When hexagonal intermetallic MgCo2 (P6_3/mmc, No. 194) is calculated with r²SCAN, the maximum magnetic moment on an individual atom is 1.85 Bohr magnetons, the net magnetization is 0.94 T, the abs((N_↑ − N_↓)/(N_↑ + N_↓)) at E_F is 50 % and the E(lowest non-FM order) − E(FM) is 98 meV per magnetic atom.